DFT results

Q: What does harmonic transition-state theory on RPBE//rev-vdW-DF2 give for bond scission in Ru(CO)5* to give Ru(CO)4* and CO* on Al-terminated RuAl(100) with a pre-existing Ru adlayer of 22.3 atoms per nm² (supercell area of 1.61 nm²) (remark: the program warned about an electronic state; an adsorbed state may be short-lived; it may split as it lands; the search may have missed a lower arrangement of the layer; no saddle was found on the path; may be too fast, as any rise to the separated fragments isn't counted)?
A: The log10 of the forward rate constant in s⁻¹ at 200 °C is 10.1, the log10 of the forward rate constant in s⁻¹ at 300 °C is 10.6 and the log10 of the forward rate constant in s⁻¹ at 400 °C is 11.0.